formula	symmetry	system	theory	DOS near EF (about ±0.2 eV) [states/eV per atom]
rhombohedral titanium monoaluminide (0001) surface	R-3m	thickness t = 9.1 Å	v2-sregTM	0.450
rhombohedral Ga2Ag2Mg2Ba (10-11) surface	R-3m	thickness t = 3.9 Å	optPBE-vdW	0.592